Computed values

Li₃InO₃ (R3̄) by r²SCAN+rVV10 -> formation energy -2.0 eV atom⁻¹
Zr₂VAl₃ (P4/mmm) by r2SCAN -> formation energy -0.4 eV atom⁻¹
Ta₂RuAu (P4/nmm) by PBEsol -> formation energy -0.2 eV atom⁻¹
CaHf₃O₇ (Cmcm) by HSE06 -> formation energy -3.5 eV atom⁻¹
B₂CS (I4̄2d) by r2SCAN -> formation energy -0.2 eV atom⁻¹
K2V3O8 (P4bm) by r²SCAN+U -> formation energy -2.5 eV atom⁻¹
Mg₂₀BeSe₂₀S (P1) by HSEsol -> formation energy -1.4 eV atom⁻¹
NdBeB₂ON₃ (P31c) by r2SCAN -> formation energy -1.8 eV atom⁻¹